Computed values

crystal	functional	remark	reaction energy (each species adsorbed separately) [eV]
splitting of CH<sub>2</sub>CH* into CH<sub>2</sub>* + CH* on the mixed hafnium/nitrogen-terminated HfN(100) surface	r2SCAN+rVV10//rev-vdW-DF2	not checked against measurements	0.93